Computed values

| crystal | system | theory | Bader charge of one O atom 2.4 Å from the defect center [e] | Bader charge of one O atom 2.5 Å from the defect center [e] | Bader charge of one Si atom 2.6 Å from the defect center [e] | Bader charge of one O atom 2.7 Å from the defect center [e] | 2-atom average of the O net atomic charge (Bader) at 3.2 Å from the defect center [e] | Bader charge of one Si atom 3.3 Å from the defect center [e] |
|---|---|---|---|---|---|---|---|---|
| α-quartz SiO2 | (S_O–Sn_Si) defect complex, q = 0 | DFT-r2SCAN | -1.45 | -1.44 | 3.12 | -1.42 | -1.62 | 3.22 |